Simulation summary

crystal; case; theory; remark; result
wurtzite GaN; As_N–H_i complex, charge 0, spin 1/2, about Cs symmetry, nucleus: N with 4 Ga at 1.90 to 1.96 Å, 1.96 Å from the atom with the most spin, mean of 2 alike; PBEsol on HSE06 geometries; "this charge is never the stable one; the sign means little, as η is near 1"; quadrupolar coupling constant C_Q for nitrogen-14 0.81 MHz
wurtzite AlN; point defect Hf_Al, charge -1, spin 1, about Cs symmetry, nucleus: N with 4 Al at 1.84 to 1.91 Å, 3.53 Å from the atom with the most spin; r²SCAN on HSE06 geometries; the ground state is unsure; "quadrupolar coupling constant C_Q for nitrogen-14 -0.32 MHz; spin density integrated over the atom's Voronoi cell 0.107 electrons"